DFT results

Q: What does GGA-PBEsol give for HfN (P63/mmc) (-0.8% uniaxial strain along [0001]) (remark: doubtful)?
A: The Fermi-surface average of v_F is 6.589 10⁵ m/s.

Q: What does SCAN give for PbTiCSn (P3m1) (remark: doubtful)?
A: The Fermi-surface average of v_F is 2.852 10⁵ m/s.

Task: estimate the WC result for B2 IrAl.
Answer: Fermi-surface average of v_F 4.548 10⁵ m/s

Q: What does GGA-PBEsol give for hcp Ru (P63/mmc) (remark: doubtful)?
A: The Fermi-surface average of v_F is 6.605 10⁵ m/s.

Q: What does GGA-PBEsol give for InSb (P4/mmm) (remark: doubtful)?
A: The Fermi-surface average of v_F is 9.078 10⁵ m/s.

Task: estimate the r²SCAN result for 1T-PtSe2 (P-3m1) (remark: doubtful).
Answer: Fermi-surface average of v_F 4.650 10⁵ m/s

Q: What does r²SCAN give for NiAs-type MoN (P63/mmc) (remark: doubtful)?
A: The Fermi-surface average of v_F is 3.455 10⁵ m/s.

Q: What does r²SCAN give for hcp Hf (P63/mmc) (remark: doubtful)?
A: The Fermi-surface average of v_F is 4.239 10⁵ m/s.

Q: What does revTPSS give for CuAlO2 (P3m1)?
A: The Fermi-surface average of v_F is 1.123 10⁵ m/s.

Task: estimate the GGA-PBE result for Ag (Fm-3m).
Answer: Fermi-surface average of v_F 13.88 10⁵ m/s, shear modulus (VRH average) 27.95 GPa, Hill-averaged Young's modulus 76.13 GPa, stiffness matrix element C11 112.0 GPa, stiffness matrix element C12 81.90 GPa and stiffness matrix element C44 42.23 GPa
In the lab, Ag (Fm-3m) shows a shear modulus of 30.3 GPa (293 K, isotropic aggregate), a Young's modulus of 78 GPa, a C11 of 120 GPa (fcc, single crystal, 298 K), a C12 of 91.5 GPa (single crystal, 293 K, ultrasonic) and a C44 of 46 GPa (fcc, single crystal).

Q: What does GGA-PBE give for MoAg (Cmmm) (+2% uniaxial strain along [001]) (remark: doubtful)?
A: The Fermi-surface average of v_F is 4.944 10⁵ m/s.

Task: estimate the GGA-PBE result for TaInO2 (P-6m2) (remark: doubtful).
Answer: Fermi-surface average of v_F 4.681 10⁵ m/s

Task: estimate the GGA-PBEsol result for L10 NiCu (P4/mmm) (-0.8% biaxial strain in the (001) plane).
Answer: Fermi-surface average of v_F 3.017 10⁵ m/s, E(ε) − E(0) 0.853 meV atom⁻¹ and average in-plane stress (σ_xx + σ_yy)/2 (tensile > 0) -1.575 GPa

Task: estimate the GGA-PBEsol result for L12 Pt3Ni (remark: doubtful).
Answer: Fermi-surface average of v_F 2.953 10⁵ m/s

Q: What does GGA-PBEsol give for Ru2FePb (Fm-3m)?
A: The Fermi-surface average of v_F is 3.767 10⁵ m/s, the shear modulus (VRH average) is 75.20 GPa, the Hill-averaged Young's modulus is 201.4 GPa, the stiffness matrix element C11 is 282.3 GPa, the stiffness matrix element C12 is 171.5 GPa and the stiffness matrix element C44 is 92.26 GPa.

Q: What does GGA-PBE give for α′-Ag3In (Pm-3m) (at 5 GPa)?
A: The Fermi-surface average of v_F is 12.12 10⁵ m/s.

Q: What does LDA give for CuCl2 (P4/mmm)?
A: The Fermi-surface average of v_F is 4.164 10⁵ m/s.

Task: estimate the SCAN result for NaTiNBr (R3m) (+1.5% biaxial strain in the (0001) plane).
Answer: Fermi-surface average of v_F 2.444 10⁵ m/s and maximum spin magnetic moment on a single atom 0.848 Bohr magnetons

Q: What does r²SCAN give for AlB2-type ThAl2 (+2.4% uniaxial strain along [0001]) (remark: doubtful)?
A: The Fermi-surface average of v_F is 4.662 10⁵ m/s.

Task: estimate the GGA-PBEsol result for L12 PtNi3 (Pm-3m) (remark: doubtful).
Answer: Fermi-surface average of v_F 2.278 10⁵ m/s

Task: estimate the RPBE result for CoAgAl (I4mm) (-0.8% uniaxial strain along [001]).
Answer: Fermi-surface average of v_F 4.340 10⁵ m/s

Q: What does GGA-PBEsol give for rock-salt PaN (remark: doubtful)?
A: The Fermi-surface average of v_F is 3.933 10⁵ m/s.

Task: estimate the GGA-PBEsol result for MnFeCo2 (P2/m).
Answer: Fermi-surface average of v_F 2.316 10⁵ m/s, spin polarisation of the electronic states near the Fermi level 3.56 % and maximum spin magnetic moment on a single atom 2.379 Bohr magnetons

Task: estimate the GGA-PBEsol result for AlMo (Cmmm) (on the lattice of TiMo).
Answer: Fermi-surface average of v_F 5.117 10⁵ m/s